Simulation summary

When SrCaSn (F-43m) is calculated with TASK, the effective mass of electrons is 0.48 m_e.